According to HSE06 with r²SCAN's spin-orbit shift, LaOBr on WSi2N4 has a calculated band gap Eg of WSi₂N₄ of 2.73 eV and a calculated band gap Eg of LaOBr of 5.54 eV.
According to HSE06 with r²SCAN's spin-orbit shift, monolayer PtS₂ stacked on monolayer HfSeS has a calculated band gap Eg of HfSeS of 1.41 eV and a calculated band gap Eg of PtS₂ of 2.62 eV.
At the HSE06 with r²SCAN's spin-orbit shift level, PtSeTe on PtTe2 shows a calculated band gap Eg of PtTe₂ of 0.646 eV and a calculated band gap Eg of PtSeTe of 1.13 eV.
At the HSE06 with r²SCAN's spin-orbit shift level, PtS2 on Mo0.25W0.75S2 shows a calculated band gap Eg of Mo₀.₂₅W₀.₇₅S₂ of 2.05 eV and a calculated band gap Eg of PtS₂ of 2.62 eV.
According to HSE06 with r²SCAN's spin-orbit shift, phosphorene on PtTeS (remark: unreliable, as it has next to no gap) has a calculated band gap Eg of PtTeS of 1.23 eV and a calculated band gap Eg of phosphorene of 1.55 eV.
According to HSE06 with r²SCAN's spin-orbit shift, monolayer BN stacked on monolayer PtSSe has a calculated band gap Eg of PtSSe of 2.11 eV and a calculated band gap Eg of BN of 5.65 eV.
At the HSE06 with r²SCAN's spin-orbit shift level, monolayer TeO₂ stacked on monolayer BiTeI shows a calculated band gap Eg of BiTeI of 1.17 eV and a calculated band gap Eg of TeO₂ of 3.67 eV.
At the HSE06 with r²SCAN's spin-orbit shift level, MoS2 on BiOI shows a calculated band gap Eg of BiOI of 2.01 eV and a calculated band gap Eg of MoS₂ of 2.07 eV.